W5Mo3 in P4/mmm, neutral Mo vacancy (site 2 of 2), 32-atom cell by optB88-vdW → DOS near EF (about ±0.4 eV) 0.607 states/eV per atom
(110)-oriented SrCaAg2 surface in P4/mmm, 10.6 Å slab by DFT (r2SCAN) → DOS near EF (about ±0.2 eV) 0.707 states/eV per atom
(100)-oriented MgPtPd4 surface in Cmmm, 3.9 Å slab by PBEsol+DMFT → largest local d moment surviving at long times in the paramagnet 0.059 Bohr magnetons, largest unscreened (instantaneous) d-shell local moment 0.670 Bohr magnetons, quasi-particle mass in units of the bare band mass 1.069
Sb4As2S3Se6 in P-1 by r2SCAN+D3(BJ) → electron effective mass m* 0.16 mₑ
Hf3Rh2Al3 in P-62m, neutral Rh-on-Hf antisite, 24-atom cell by hybrid DFT (HSE06) → DOS near EF (about ±0.4 eV) 0.403 states/eV per atom
(100)-oriented Fe3Ir surface in Pmmn, 4.0 Å slab by optB88-vdW → electron work function 5.0 eV
(100)-oriented Zr2MoGe2 surface in P4/mbm, 6.8 Å slab by vdW-DF3-opt2 (remark: doubtful: it includes the strain energy of another functional's geometry) → surface formation energy 2.5 J/m2
SnZrS3 in Pnma, (010) surface, 3.7 Å film by HISS → E_vac − E_CBM 3.8 eV
(10-10)-oriented Li3LaAs2 surface in P-3m1, 7.5 Å slab by hybrid DFT (HSE06) → E_vac − E_CBM 3.0 eV
Au6GeBi2 in P-3 by WC → DOS near EF (about ±0.4 eV) 0.308 states/eV per atom
BiSbSe3 in Pmn21, atomically thin sheet, layer number N = 1 by r2SCAN+D4 (remark: doubtful) → E_vac − E_CBM 4.3 eV
(11-20)-oriented CoRhF6 surface in R-3, 7.4 Å slab by HISS (remark: doubtful: this k-mesh is coarse for a metal) → ionization potential (IP) 10.0 eV